Crystal & Case & Theory & Remark & Result \\
\hline
hydroxylated α-cristobalite SiO$_{2}$(101) (single silanols, 4.9 OH/nm²) & band of the O-H stretch of weakly hydrogen-bonded OH bonded to Si (the higher in wavenumber of 2 such; 2 modes per cell) at the reacting site before the step Ge-O-H* + HfCl4 → Ge-O-HfCl3* + HCl (earlier: GeCl4 binds at O-H and loses Cl as HCl, then H2O replaces the grafted group's Cl with OH, releasing HCl (three times)), cell area 1.6 nm² & r²SCAN+rVV10 & not checked against measurements & infrared intensity (per cell, field normal to the surface) 6.2 km/mol \\
clean Ru(0001) & band of the Ru-O stretch of O bonded to Mo and Ru (mixed with the Mo-Cl stretch of Cl bonded to Mo; the higher in wavenumber of 2 such; one mode per cell) at the reacting site after the step MoO2Cl2 → MoO2Cl* + Cl*, cell area 1.0 nm² & r²SCAN+rVV10 & not checked against measurements; the product may have lower forms & infrared intensity (per cell, field normal to the surface) 23 km/mol \\
clean Mo(110) & band of the rock of NH2 bonded to Mo and N (mixed with the twist of NH2 bonded to Mo and N; bend of NH bonded to two Mo and N; one mode per cell) at the reacting site after the step N2H4 → NHNH2* + H* (N2H4 dissociates at a bond to H), cell area 1.1 nm² & r²SCAN+rVV10 & not checked against measurements; the product may have lower forms & infrared intensity (per cell, field normal to the surface) 0.1 km/mol \\
Si(111):H with one H on every atop site & band of the skeletal bend at Mo bonded to Cl, two O and Si (mixed with the motion of the slab's own bonds; one mode per cell) at the reacting site after the step Si-H* + MoO2Cl2 → Si-MoO2Cl* + HCl, cell area 1.2 nm² & PBEsol & not checked against measurements; the product may have lower forms; less sure, as it couples to atoms that were held; rough, from few k-points & infrared intensity (per cell, summed over both in-plane directions) 1.4 km/mol \\